First-principles data

[RPBE] Mg diffusion in bulk Cu (remark: the same calculation in r2SCAN missed its lab check): E_m of the substitutional Mg–Cu vacancy pair = 0.66 eV
[r²SCAN] Mg transport along the coincidence interface of Cu(111) with SiO2(0001) (α-quartz, O-terminated), near-coincidence 4:1 cell, rotated through 0°, SiO2 layer under 2.8% and 2.8% in-plane strain (remark: this method missed its lab check; an idealized interface): migration energy of the substitutional magnesium–copper vacancy complex along [-101] = 2.61 eV, migration energy of the substitutional magnesium–copper vacancy complex along [1-21] = 2.61 eV, magnesium interstitial or interstitialcy migration barrier in the [-101] direction = 1.25 eV